Compound, Symmetry, Case, Method, Volumetric change [%]
NaBrF₂, "P6₃/mmc, no. 194", under 12 GPa pressure, r2SCAN meta-GGA, -20.42